Compound & System & Functional & Remark & Result \\
\hline
low-density amorphous structure of InGaZnO$_4$ at 5.24 grams per cubic centimetre & O atom (bonded to 1 In, 1 Ga and 1 Zn; 3.56 Å from the defect) at an O vacancy (charge +2; the missing O was bonded to 1 In and 3 Zn; nearest metals In at 2.2 Å, Zn at 2.3 Å, Zn at 2.4 Å, Zn at 2.5 Å and Ga at 3.6 Å) & r2SCAN & not checked against measurements; a learned potential made the glass; includes a lasting rearrangement of the glass; without the cell's charged background, about 0.2 eV higher per unit of positive charge; with the core hole its sign may differ & O 1s binding energy shift in the initial-state approximation, relative to the O mean in the pristine film -0.46 eV; change in the atom's initial-state O 1s binding energy on introducing the defect 0.15 eV \\
amorphous In-Ga-Zn oxide (In:Ga:Zn = 3:1:2) & O atom (neighbours Zn at 2.00 Å (which has 4 O), In at 2.15 Å (5 O), In at 2.19 Å (5 O), In at 2.20 Å (6 O)), defect-free, quenched sample 2 & r2SCAN & not checked against measurements; a learned potential made the glass & O 1s binding energy shift in the initial-state approximation, relative to the O mean in the pristine film 0.50 eV \\
amorphous indium zinc oxide with an atomic In:Zn ratio of 1:3 & O atom (of a hydroxyl; neighbours Zn at 2.01 Å (which has 4 O), Zn at 2.23 Å (4 O), Zn at 2.32 Å (4 O), In at 2.47 Å (6 O); H at 0.989 Å; 0.99 Å from the defect) at an O vacancy holding two H (charge +2; as one H on metal and a hydroxyl; the missing O was bonded to 2 In and 2 Zn; nearest metals Zn at 1.8 Å, Zn at 2.3 Å, In at 2.5 Å, In at 2.6 Å and Zn at 2.8 Å) & r2SCAN & not checked against measurements; a learned potential made the glass; without the cell's charged background, about 0.2 eV higher per unit of positive charge; with the core hole its sign may differ & O 1s binding energy shift in the initial-state approximation, relative to the O mean in the pristine film 1.00 eV; change in the atom's initial-state O 1s binding energy on introducing the defect 1.09 eV \\
a-In–Ga–Zn–O with cation ratio In:Ga:Zn = 4:2:3 & O atom (bonded to 1 Ga and 3 Zn; 3.77 Å from the defect) at interstitial H (charge -1; as a hydroxyl; nearest metals Ga at 2.4 Å, Zn at 2.6 Å, Zn at 2.8 Å, In at 2.9 Å and Ga at 3.0 Å) & r2SCAN & not checked against measurements; a learned potential made the glass; metals trap two of the electrons, and in HSE06 such forms are almost never as stable as charge +1; without the cell's charged background, about 0.2 eV higher per unit of positive charge; with the core hole its sign may differ & O 1s binding energy shift in the initial-state approximation, relative to the O mean in the pristine film 0.28 eV; change in the atom's initial-state O 1s binding energy on introducing the defect 0.16 eV \\
a-In–Ga–Zn–O with cation ratio In:Ga:Zn = 2:1:1 & O atom (bonded to 3 In and 1 Zn; 2.71 Å from the defect) at interstitial H (charge -1; as H on metal; nearest metals Zn at 1.7 Å, Zn at 1.8 Å, In at 2.1 Å, In at 3.1 Å and In at 3.3 Å) & r2SCAN & not checked against measurements; a learned potential made the glass; usually not the lowest form at this charge; without the cell's charged background, about 0.2 eV higher per unit of positive charge; with the core hole its sign may differ & O 1s binding energy shift in the initial-state approximation, relative to the O mean in the pristine film -0.02 eV; change in the atom's initial-state O 1s binding energy on introducing the defect -0.04 eV \\
amorphous Ga-Zn oxide (Ga:Zn = 1:2) & O atom (bonded to 3 Ga and 1 Zn; 2.81 Å from the defect) at an O vacancy holding one H (charge +1; as H on metal; the missing O was bonded to 2 Ga and 1 Zn; nearest metals Ga at 1.8 Å, Zn at 1.9 Å, Zn at 2.5 Å, Ga at 3.2 Å and Zn at 3.6 Å) & r2SCAN & not checked against measurements; a learned potential made the glass; includes a lasting rearrangement of the glass; without the cell's charged background, about 0.2 eV higher per unit of positive charge; with the core hole its sign may differ & O 1s binding energy shift in the initial-state approximation, relative to the O mean in the pristine film 0.86 eV; change in the atom's initial-state O 1s binding energy on introducing the defect 0.21 eV \\
Ga$_2$O$_3$ with an amorphous structure & O atom (bonded to 3 Ga; 3.09 Å from the defect) (the higher in shift of 2 such) at an O vacancy (charge +2; the missing O was bonded to 3 Ga; nearest metals Ga at 2.6 Å, Ga at 2.8 Å, Ga at 2.8 Å, Ga at 3.0 Å and Ga at 3.2 Å) & r2SCAN & not checked against measurements; a learned potential made the glass; without the cell's charged background, about 0.2 eV higher per unit of positive charge; with the core hole its sign may differ & O 1s binding energy shift in the initial-state approximation, relative to the O mean in the pristine film 0.89 eV; change in the atom's initial-state O 1s binding energy on introducing the defect 0.34 eV \\
amorphous indium zinc oxide with an atomic In:Zn ratio of 5:1 & O atom (bonded to 4 In; 4.00 Å from the defect) at an O vacancy (charge 0; the missing O was bonded to 3 In; nearest metals In at 1.9 Å, In at 2.5 Å, In at 2.5 Å, In at 3.1 Å and In at 3.3 Å) & r2SCAN & not checked against measurements; a learned potential made the glass; it may ionize in a larger cell; with the core hole its sign may differ & O 1s binding energy shift in the initial-state approximation, relative to the O mean in the pristine film 0.70 eV; change in the atom's initial-state O 1s binding energy on introducing the defect 0.06 eV \\
a-In–Ga–Zn–O with cation ratio In:Ga:Zn = 1:3:2 & O atom (bonded to 1 In, 1 Ga and 3 Zn; 3.44 Å from the defect) at interstitial H (charge +1; as a hydroxyl; nearest metals Ga at 2.4 Å, Zn at 2.6 Å, In at 2.6 Å, Ga at 2.7 Å and Zn at 2.9 Å) & r2SCAN & not checked against measurements; a learned potential made the glass; without the cell's charged background, about 0.2 eV higher per unit of positive charge; with the core hole its sign may differ & O 1s binding energy shift in the initial-state approximation, relative to the O mean in the pristine film 0.02 eV; change in the atom's initial-state O 1s binding energy on introducing the defect 0.15 eV \\
a-In–Ga–Zn–O with cation ratio In:Ga:Zn = 5:1:3 & O atom (bonded to 3 In and 1 Zn; 3.78 Å from the defect) at an O vacancy holding one H (charge +1; as H on metal; the missing O was bonded to 3 In and 1 Zn; nearest metals Zn at 1.6 Å, In at 2.1 Å, In at 2.6 Å, Zn at 3.0 Å and In at 3.0 Å) & r2SCAN & not checked against measurements; a learned potential made the glass; without the cell's charged background, about 0.2 eV higher per unit of positive charge; with the core hole its sign may differ & O 1s binding energy shift in the initial-state approximation, relative to the O mean in the pristine film 0.46 eV; change in the atom's initial-state O 1s binding energy on introducing the defect 0.04 eV \\
amorphous indium zinc oxide with an atomic In:Zn ratio of 1:5 & O atom (neighbours Zn at 1.95 Å (which has 4 O), Zn at 1.96 Å (4 O), Zn at 1.98 Å (4 O), Zn at 2.04 Å (4 O)), defect-free, quenched sample 1 & r2SCAN & not checked against measurements; a learned potential made the glass & O 1s binding energy shift in the initial-state approximation, relative to the O mean in the pristine film 0.23 eV \\
amorphous indium zinc oxide with an atomic In:Zn ratio of 2:1 & O atom (bonded to 3 In and 1 Zn; 3.20 Å from the defect) at interstitial H (charge -1; as a hydroxyl; nearest metals Zn at 2.2 Å, In at 2.6 Å, Zn at 2.9 Å, In at 3.1 Å and In at 3.1 Å) & r2SCAN & not checked against measurements; a learned potential made the glass; the structure isn't a minimum in HSE06; it may ionize in a larger cell; metals trap two of the electrons, and in HSE06 such forms are almost never as stable as charge +1; includes a lasting rearrangement of the glass; without the cell's charged background, about 0.2 eV higher per unit of positive charge; with the core hole its sign may differ & O 1s binding energy shift in the initial-state approximation, relative to the O mean in the pristine film 0.08 eV; change in the atom's initial-state O 1s binding energy on introducing the defect 0.05 eV \\